Computed values

Crystal & Symmetry & System & Theory & Remark & Result \\
\hline
AlCuCo2 & - & slab model of the (001) surface, ca. 8 Å thick, in the ordered crystal's own setting, outermost Al sites occupied by In & PBEsol & - & average nearest-neighbor distance 2.430 Å; out-of-plane distance between the outermost atoms 7.737 Å; substituent–host nearest-neighbor distance in the film 2.592 Å \\
triclinic ordered Si0.25Ge0.75O2 & P1 & - & PBEsol & doubtful & average nearest-neighbor distance 1.696 Å; average nearest-neighbor distance around Ge (CN = 4) 1.749 Å \\
monoclinic ordered In0.5Ga0.5N & Cm & (0 1 0) face, 10.1 Å thin film & PBEsol & - & average nearest-neighbor distance 1.959 Å; film thickness (nucleus to nucleus) 8.627 Å; minimum nearest-neighbour distance 1.840 Å \\
NbP & I41md & (110) surface, 4.7 Å film & PBEsol & - & average nearest-neighbor distance 2.484 Å; film thickness (nucleus to nucleus) 3.773 Å; minimum nearest-neighbour distance 2.451 Å \\
Ta2NbSi6 & C222 & (001) surface, 13.2 Å film & PBE & - & average nearest-neighbor distance 2.593 Å; film thickness (nucleus to nucleus) 11.19 Å; minimum nearest-neighbour distance 2.544 Å \\
trigonal ordered GaP0.5Sb0.5 & P3m1 & (11-20) face, 4.1 Å thin film & PBE & - & average nearest-neighbor distance 2.398 Å; film thickness (nucleus to nucleus) 2.991 Å; minimum nearest-neighbour distance 2.318 Å \\
trigonal AlBN2 & P3m1 & (11-20) face, 7.1 Å thin film & r2SCAN & - & average nearest-neighbor distance 1.589 Å; film thickness (nucleus to nucleus) 5.970 Å; minimum nearest-neighbour distance 1.433 Å \\
hexagonal Pt2Si & - & (10-10) face, 5.6 Å thin film & r2SCAN & - & average nearest-neighbor distance 2.370 Å; film thickness (nucleus to nucleus) 4.033 Å; minimum nearest-neighbour distance 2.347 Å \\